First-principles data

r2SCAN+rVV10 gives CrGa₂O₆ [#162] a net spin moment of 0.00 μ_B/atom.
r²SCAN gives Ge₄PbRh₆ [#187] a net spin moment of 0.00 μ_B/atom.